First-principles data

* gaseous GaCl3(PMe3), name: trichloro(trimethylphosphine)gallium: G0W0@ωB97X-D3(BJ)//ωB97X-D3(BJ) (remark: not checked against measurements) BE of occupied level 20 (levels counted from the highest, degeneracies grouped) 26.7 eV
* gaseous Ga(OAc)3, name: tris(acetato)gallium: G0W0@ωB97X-D3(BJ)//ωB97X-D3(BJ) (remark: not checked against measurements) BE of occupied level 20 (levels counted from the highest, degeneracies grouped) 26.6 eV, BE of occupied level 21 (levels counted from the highest, degeneracies grouped) 30.6 eV, BE of occupied level 22 (levels counted from the highest, degeneracies grouped) 33.8 eV
* gaseous ZnCl(OCH2CF3), name: chloro(2,2,2-trifluoroethoxo)zinc: G0W0@ωB97X-D3(BJ)//ωB97X-D3(BJ) (remark: not checked against measurements) BE of occupied level 20 (levels counted from the highest, degeneracies grouped) 38.7 eV, BE of occupied level 21 (levels counted from the highest, degeneracies grouped) 41.4 eV